[DFT (r2SCAN)] trigonal RbAgSiF6 [No. 149], neutral Si_i, cell size N_atoms = 27: largest shift of a host atom = 0.546 Å
[DFT (r2SCAN)] tetragonal FrLiWO4 [No. 82], neutral O_i, cell size N_atoms = 28: largest shift of a host atom = 0.088 Å
[hybrid DFT (HSE06)] triclinic RbSnCl2I [No. 2], neutral Rb_i, cell size N_atoms = 30: largest shift of a host atom = 0.885 Å
[hybrid DFT (HSE06)] tetragonal CaRuO4 [No. 141], neutral H_i, cell size N_atoms = 48: largest shift of a host atom = 0.475 Å